Simulation summary

2H-cadmium iodide (P-3m1, trigonal) by rev-vdW-DF2 => net magnetic moment 0.00 μB/atom
LuCr2Si2 (I4/mmm, tetragonal) by DFT-r2SCAN => net magnetic moment 0.00 μB/atom
Ti5Sn3C3 (P3m1, trigonal) by DFT-r2SCAN (remark: the magnetic order is undecided) => net magnetic moment 0.03 μB/atom
BeAl2S4 (Fd-3m, cubic) by DFT-r2SCAN => net magnetic moment 0.00 μB/atom
KBa2AlTe4 (I-42m, tetragonal) by r²SCAN+rVV10 => net magnetic moment 0.00 μB/atom
Ho2NiBi4 (P-4m2, tetragonal) by DFT-r2SCAN (remark: 4f moments left out) => net magnetic moment 0.00 μB/atom
calcium hafnium sulfide (Pnma, orthorhombic) by r²SCAN+rVV10 => net magnetic moment 0.00 μB/atom
LuRu3C (Pm-3m, cubic) by DFT-r2SCAN => net magnetic moment 0.00 μB/atom